DFT results

## sapphire (alumina), Ta atom occupying an Al lattice site (TaAl), charge +1, spin 1/2, about C1 symmetry, nucleus: Al with 6 O at 1.84 to 1.99 Å, 3.54 Å from the atom with the most spin
HSE results
aluminum-27 nuclear quadrupole coupling eQV_zz/h: -3.47 MHz
η_EFG: 0.75
atomic spin population (Voronoi partitioning): 0.006 electrons
PAW-sphere s spin population of the atom: 0.003 electrons
p-orbital spin population in the atom's PAW sphere: 0.003 electrons
integrated d spin density inside the atomic PAW sphere: 0.001 electrons

## wurtzite aluminum nitride, complex of a Sc atom occupying an Al lattice site and a Zr atom occupying an Al lattice site (ScAl–ZrAl), charge 0, spin 1/2, about C1 symmetry, nucleus: Al with 4 N at 1.88 to 1.89 Å, 3.2 Å from the atom with the most spin
PBEsol on HSE06 geometries results
aluminum-27 nuclear quadrupole coupling eQV_zz/h: 1.75 MHz
atomic spin population (Voronoi partitioning): 0.005 electrons